Computed values

FeB (Pnma), on the lattice of VB by r2SCAN (remark: without LO-TO splitting) => ω_max(Γ) 780 1/cm
LaPdCo4 (Cmmm) by r2SCAN (remark: without LO-TO splitting) => ω_max(Γ) 301 1/cm
LaHfBiO6 (P312) by SCAN => average electron effective mass 0.60 mₑ
AlB2-type ScZn2 by LDA => average volume per atom 16.0 Å^3/atom